Computed values

Formula & Space group & Case & Theory & Remark & Result \\
\hline
wurtzite GaN & - & In atom occupying a Ga lattice site adjacent to a Li atom occupying a Ga lattice site (InGa–LiGa), charge -2, Cs symmetry, local vibrational mode: the 8th highest of 9, in a phonon gap & DFT-r2SCAN & its lab check passed, but had no case like this & ν$_{harm}$ 426 cm^-1; harmonic vibrational wavenumber after ⁷Li → ⁶Li substitution of the defect Li atom 434 cm^-1 \\
4H-SiC & - & Ga atom occupying a Si lattice site adjacent to the O interstitial (Ga$_{\mathrm{Si}}$–O$_{\mathrm{i}}$), ground-state structure at each charge state q & DFT-HSE06 & the pair may not be bound; not checked against measurements & Ω$_{rel}$ for q = -1 with E$_F$ at the valence-band maximum 14.6 Å3; relaxation volume (charge state -1, electron reservoir at the CBM) 14.2 Å3; sensitivity of the defect formation energy to biaxial tensile strain in the (001) plane, charge state -1, electron chemical potential at the VBM -451 meV/%; strain derivative of the defect formation energy for uniaxial stress along [100] (tensile strain positive), charge state -1, E$_F$ at the VBM, minimum over defect orientations -244 meV/%; max. dE_f/dε over orientations (uniaxial stress ∥ [100], tensile ε > 0, q = -1, E$_F$ = E$_{VBM}$) -48 meV/% \\
cleavage of the Ta–O bond by H$_3$PO$_4$ in water for the TaO(OH)$_2$-OTaO(OH)$_2$ cluster model of Ta$_2$O$_5$ & - & 4 additional explicit water molecules, 1 M etchant, alternative to the lowest pathway found, incoming group binds to the metal first & PBE0-D3(BJ)/SMD//B3LYP-D4 & this method missed its lab check; the vibrations don't confirm a saddle; the metal has fewer neighbors than in many solids, so may react far more easily than its film; the metal may hold too few waters; ωB97M-V's barriers on metals are below measured ones; forms with a further bridge, which can be much lower, were left out & Gibbs free energy of activation ΔG‡ at 25 °C for the greatest climb from the reactants or any previously reached minimum 57.3 kJ/mol \\
gaseous TiCl(NH2)2 & - & name: diamidochlorotitanium & binary-encounter-Bethe (BEB) theory on G0W0 levels//ωB97X-D3(BJ) & not checked against measurements & electron-impact total ionization cross section (TICS) at 50 eV 12.6 Å²; electron-impact total ionization cross section (TICS) at 70 eV 13.3 Å²; electron-impact total ionization cross section (TICS) at 100 eV 12.9 Å²; electron-impact total ionization cross section (TICS) at 200 eV 10.3 Å²; electron-impact total ionization cross section (TICS) at 500 eV 6.10 Å²; electron-impact total ionization cross section (TICS) at 1000 eV 3.71 Å² \\
reaction Si$_3$H$_8$* → SiH$_3$SiH$_2$* + SiH$_3$* on Si-terminated NbSi$_2$(10$\bar{1}$2) precovered with 7.8 CH$_3$O per nm² & - & 1.53 nm² surface supercell & harmonic transition-state theory on RPBE//rev-vdW-DF2 & the surface itself rearranges; only an estimate, as no saddle converged & log10(s$_r$) at 300 °C, with s$_r$ the reactive sticking coefficient without blocking by the layer -29.8 \\
the reaction Al(CH3CH(CH2)CH3)2(Me-amd)* → Al(CH3CH(CH2)CH3)(Me-amd)* + CH3CH(CH2)CH3* on Al/Cu-terminated η2-CuAl(001) (axes b < c < a) & - & Me-amd: N,N'-dimethylacetamidinate & optB88-vdW//rev-vdW-DF2 & the same calculation in rev-vdW-DF2 missed its lab check & activation barrier relative to the adsorbed reactant 0.50 eV; E$_{TS}$ relative to the gas-phase reactant -1.77 eV \\
reaction Al(N(CH3)2)(EtCp)* → Al(N(CH3)2)* + (EtCp)* on Al-terminated NiAl(100) & - & - & optB88-vdW//rev-vdW-DF2 & the same calculation in rev-vdW-DF2 missed its lab check; an adsorbate's ring lies on the surface, and has nearly left its metal; the barrier may be far too high, as the top wasn't joined to the reactant; no saddle, as the path falls straight to the products & activation energy along the proposed path, from the adsorbed reactant 0.84 eV \\
clean (001)-oriented slab of monoclinic HfO$_2$ & - & etch step *HfBr2 + HBr(g) → *HfBr2-Br + H (on 1 O), where Br is shared with Hf (HBr splitting its H-Br bond; once the site has reacted with 2 HBr), surface unit cell of 1.06 nm² & r2SCAN+rVV10 & the surface is metastable, as it has a lower form & r(Hf-Br) at the TS, bond formed 3.45 Å; Br-H separation at the saddle point (bond broken in the reaction) 1.53 Å; minimum possible magnitude of the TS imaginary frequency 91 cm^-1 \\
Al$_3$Sc & Pm$\bar{3}$m, #221 & H interstitial adjacent to a missing Sc atom (H$_{\mathrm{i}}$–v$_{\mathrm{Sc}}$), in a hole beside the vacant site & r2SCAN + defect scattering theory & not checked against measurements & dilute-limit defect resistivity per at.% 12.9 μΩ cm per at.% \\
cubic In$_2$O$_3$ & - & Sc atom occupying an In lattice site adjacent to a missing In atom (ScIn–VIn), lowest-energy state along the hop path & DFT-PBEsol & a rival form or path lies close; not checked against measurements & P$_{min}$ (q = -3, E$_F$ at VBM), lowest principal value of the elastic dipole tensor P$_{ij}$ (P > 0 for expansion) 2.2 eV; elastic dipole P$_{mid}$ (intermediate eigenvalue, positive for outward expansion of the crystal), charge -3, E$_F$ = VBM 3.8 eV; P$_1$ in the -3 charge state for E$_F$ = E$_v$ (elastic dipole principal values ordered P$_1$ ≥ P$_2$ ≥ P$_3$, positive for dilatation of the crystal) 8.4 eV \\
h-BN & P6$_3$/mmc, #194 & antisite B on the N sublattice (BN), total spin moment of 1 μB in the -1 charge state and 0 μB in the -2 charge state & DFT-HSE06 & such energies were too low in their lab check & vertical absorption energy for exciting an electron from the defect at charge -2 to the conduction band 2.08 eV; vertical optical emission energy, defect to valence band, charge -2 before capture 3.46 eV \\
nitrogen substituting for oxygen in amorphous indium gallium zinc oxide (In:Ga:Zn = 1:4:1) & - & O site, first coordination shell in the undefected structure: 3 Ga at 1.85, 1.91, 2.01 Å & HSE06 (relaxed in HSE06) & a learned potential made the glass; not checked against measurements, and a related check on crystals missed; one site in one model; includes a lasting rearrangement of the glass & O-vacancy filling reaction energy vs. ½N$_2$ (q$_{empty}$ = 0, q$_{filled}$ = -1, E$_F$ at CBM, favorable below zero) -0.60 eV; O-vacancy filling reaction energy vs. ½N$_2$ (q$_{empty}$ = +2, q$_{filled}$ = -1, E$_F$ at CBM, favorable below zero) -0.73 eV \\
α-Al$_2$O$_3$ & R$\bar{3}$c, #167 & Ca atom occupying an Al lattice site adjacent to a Ca atom occupying an Al lattice site (CaAl–CaAl), ground-state structure at each charge state q & DD-r2SCAN & not checked against measurements & trap level E$_t$ − E$_v$ (0/1-) 2.39 eV; d(E$_T$ − E$_V$)/dp, 0/-1 level -6 meV/GPa; pressure coefficient of the (0/-1) transition level relative to the conduction band, as depth below the CBM 57 meV/GPa \\
Si$_2$Cl$_6$* → 2 SiCl$_3$* over Si-terminated TaSi$_2$(10$\bar{1}$2) bearing 6.5 CH$_3$ per nm² & - & 1.53 nm² surface supercell & r2SCAN+rVV10//rev-vdW-DF2 & the same calculation in rev-vdW-DF2 missed its lab check on clean surfaces' barriers; the surface itself rearranges; the barrier may be too low, as DFT didn't follow the whole path & activation barrier relative to the adsorbed reactant 2.49 eV; E$_{TS}$ relative to the gas-phase reactant 1.92 eV \\
Re_6 cluster on monolayer MoSe$_2$ & - & most stable structure that is 3D or stands on the surface & r2SCAN+rVV10 & - & smallest Re-Re separation within the cluster 2.43 Å; shortest bond length to surface Se 2.48 Å; sum of the Bader charges of the cluster atoms 1.02 e; net Hirshfeld spin moment of the cluster 1.9 μB; E$_{adh}$, frozen free-cluster reference (positive = bound) 4.80 eV \\
amorphous gallium zinc oxide with an atomic Ga:Zn ratio of 2:1 & - & O atom (bonded to 2 Ga and 2 Zn; 2.67 Å from the defect) at interstitial H (charge -1; as H on metal; nearest metals Ga at 1.6 Å, Zn at 1.9 Å, Ga at 3.0 Å, Ga at 3.3 Å and Ga at 3.6 Å) & LAK on r2SCAN geometries & such values missed their lab check; a learned potential made the glass; usually not the lowest form at this charge; includes a lasting rearrangement of the glass & C_Q(¹⁷O) 3.65 MHz \\
β-Ga$_2$O$_3$ & - & N atom occupying an O lattice site adjacent to a missing O atom (NO–VO), at O sites with 4 Ga neighbors (average 2.01 Å) and 3 Ga neighbors (average 1.87 Å), spin moment 1 μB in the +2 charge state and 0 μB in the +1 charge state, with the +1 charge state in a metastable structure & DFT-HSE06 & such barriers missed their lab check, and real ones can be far lower & classical barrier to electron trapping by the defect in charge state +2, from configuration-coordinate curves 0.16 eV; ΔE$_b$ for e⁻ capture (Marcus), initial charge state +2 0.15 eV \\
the aqueous cleavage of the Ge-H bond of GeH3-H by HF with H3O⁺ & - & 3 further explicit waters, etchant at 1 mol/L, its parts already together, direct path with no adduct & ωB97M-V/C-PCM//B3LYP-D4 & this method missed its lab check; ωB97M-V's barriers for Ge and SiGe are far above those from measured etch rates & Gibbs free energy of activation ΔG‡ at 25 °C for the greatest climb from the reactants or any previously reached minimum 141.4 kJ/mol; log10 of the Eyring rate constant per bond (s⁻¹) at 25 °C and 1 M preassociated etchant -12.0 \\
TMS-capped α-cristobalite SiO$_2$(101) (2.4 OTMS/nm², 2.4 OH/nm²) & - & etch step (*O)Si(CH3)3 + HF(g) + NH3(g) → *OH + NH3(g) + SiF(CH3)3(g) (HF breaking the last Si-O back bond, with NH3 as the proton's relay), surface unit cell of 1.63 nm² & transition-state theory on rev-vdW-DF2//r2SCAN+rVV10 & r2SCAN+rVV10 missed its lab check on barriers & lg(k/s⁻¹) at 25 °C, reactant already adsorbed -8.7; lg(k/s⁻¹) at 250 °C, reactant already adsorbed 0.4; lg(k/s⁻¹) at 600 °C, reactant already adsorbed 5.2 \\
Ni$_3$Al & Pm$\bar{3}$m, #221 & diffusion of interstitial He, at the top of the highest barrier on the 3D diffusion pathway, 1 Ni and 1 Al neighboring He & DFT-r2SCAN & run without spin, though r2SCAN would give the crystal moments & He Bader charge -0.18 e; volume of the He atom's Bader basin 3.8 Å3 \\
amorphous In-Ga-Zn oxide (In:Ga:Zn = 10:1:1) & - & In atom (bonded to 6 O at 2.08 to 2.58 Å), defect-free, quenched sample 5 & r2SCAN with semicore states & such values missed their lab check, which had only other elements; a learned potential made the glass & indium-115 quadrupolar coupling C_Q -362 MHz \\
CO adsorbed on Ir(211) precovered with 7.3 CO per nm² & - & 1.09 nm² cell & optB88-vdW//rev-vdW-DF2 & the same calculation in rev-vdW-DF2 missed its lab check on clean surfaces; the layer rearranges into a higher form than its reference, and a lower one may exist; the layer has a lower arrangement that the search missed & E$_{ad}$ (negative = bound) -2.03 eV; change in E$_{ads}$ with respect to the pristine surface (positive = less strongly bound) 0.37 eV \\
CoSi$_2$ & Fm$\bar{3}$m, #225 & diffusion of interstitial B, ground state B on a Co site with the Co atom pushed out, 1 bar each of B$_2$H$_6$ and H$_2$, dilute limit, no compound formation & r2SCAN + harmonic transition-state theory & not checked against measurements; the lowest interstitial has a host atom off its site, which may take a high barrier to reach; in the undisturbed crystal it would dissolve less, bind to vacancies much more strongly and perhaps move faster; reaching this path from the most stable site may cost more & log10 permeability in atoms/(m·s) at 100 °C -14.2 \\
polar orthorhombic (Pca21) HfO$_2$ with Sr on 3.12% of the cation sites and Nb on 6.25% of the cation sites & - & stress-free, Hf$_{29}$Nb$_2$SrO$_{64}$ SQS supercell, one configuration & r2SCAN+rVV10 & - & ECN of Nb 6.6; d$_{mean}$(Nb), bond length 2.049 Å; ECN of Hf 6.7; d$_{mean}$(Hf), bond length 2.131 Å; ECN of Sr 6.9; d$_{mean}$(Sr), bond length 2.376 Å \\